Simulation summary

phonons at Γ and the response to a field (r²SCAN+rVV10) predicts that beta-GaSe (space group P6_3/mmc) (temperature: 300, carriers: holes, doping: 19) has a static relative permittivity supplied to AMSET of 9.0 and an effective polar optical phonon energy ħω_po of 31 meV.